DFT results

- HfO$_{2}$-on-SiO$_{2}$ dielectric stack on the (001) surface of silicon, O atom (bonded to 1 Si at 1.69 Å and 2 Hf at 1.99 to 2.32 Å; 2.0 Å from the defect's centre; 0.3 Å into the amorphous SiO2 from the SiO2/HfO2 interface nearest the channel's upper face) at an O vacancy (charge 0; 0.5 Å into the amorphous SiO2 from the SiO2/HfO2 interface nearest the channel's upper face) in a stack: hybrid DFT (HSE06) (remark: one small model of the interface) oxygen partial atomic charge (IAO scheme, ground state) -0.80 e
- HfO2/SiO2 on Si0.5Ge0.5(001) strained to Si, O atom (bonded to 2 Si at 1.61 Å with an angle of 146°; 2.5 Å into the amorphous SiO2 from the Si0.5Ge0.5/SiO2 interface at the channel's upper face) in a stack: hybrid DFT (HSE06) (remark: one small model of the interface; the alloy is an ordered stand-in) oxygen partial atomic charge (IAO scheme, ground state) -0.92 e
- SiO2 on Si(001), O atom (bonded to 1 H at 1.00 Å and 1 Si at 1.59 Å with an angle of 117°; 3.3 Å from the defect's centre; 4.0 Å into the amorphous SiO2 from the interface) at a Si dangling bond (backed by three O) with added S (charge -1; 2.9 Å into the amorphous SiO2 from the interface) in a stack: hybrid DFT (HSE06) (remark: one small model of the interface) oxygen partial atomic charge (IAO scheme, ground state) -0.87 e
- HfO$_{2}$ on InGaZnO$_{4}$ (both amorphous), O atom (bonded to 1 H at 0.97 Å and 3 Hf at 2.21 to 2.41 Å; bonded to the added H; 2.9 Å into the amorphous HfO2 from the interface) at interstitial H (charge +1; 3.3 Å into the amorphous HfO2 from the interface) in a stack: hybrid DFT (HSE06) (remark: one small model of the interface) oxygen partial atomic charge (IAO scheme, ground state) -0.76 e
- a-Al$_{2}$O$_{3}$ on monolayer WSe$_{2}$, O atom (bonded to 1 H at 0.97 Å and 2 Al at 1.78 to 2.04 Å; 0.0 Å from the defect's centre; 1.7 Å into the amorphous Al2O3 from the interface) at an O dangling bond (backed by one Al) (charge -1; 1.7 Å into the amorphous Al2O3 from the interface) in a stack: HSE06 on HSE06+D3(BJ) geometries (remark: one small model of the interface; includes a wider rearrangement of the stack; a bond of the stack has broken; the defect has rebonded away from its first site) oxygen partial atomic charge (IAO scheme, ground state) -0.80 e
- HfO$_{2}$/SiO$_{2}$ on (001) Si$_{0.75}$Ge$_{0.25}$ coherently strained to silicon, added O atom (bonded to 1 Si at 1.59 Å and 1 Ge at 1.87 Å with an angle of 123°; 0.3 Å into the Si0.75Ge0.25 from the Si0.75Ge0.25/SiO2 interface at the channel's upper face) at a Si dangling bond (backed by one Ge, one O and one Si) with added O (charge +1; 0.2 Å into the Si0.75Ge0.25 from the Si0.75Ge0.25/SiO2 interface at the channel's upper face) in a stack: hybrid DFT (HSE06) (remark: one small model of the interface; the alloy is an ordered stand-in; the defect has rebonded away from its first site) oxygen partial atomic charge (IAO scheme, ground state) -0.85 e
- Al$_{2}$O$_{3}$ on In$_{3}$GaZn$_{2}$O$_{8}$ (both amorphous), O atom (bonded to 1 Ti at 1.74 Å, 1 Al at 1.97 Å and 1 In at 2.44 Å; bonded to the added Ti; 0.7 Å into the amorphous In3GaZn2O8 from the interface) at Ti on In's site with added H (charge +2; 1.9 Å into the amorphous In3GaZn2O8 from the interface) in a stack: hybrid DFT (HSE06) (remark: one small model of the interface) oxygen partial atomic charge (IAO scheme, ground state) -0.70 e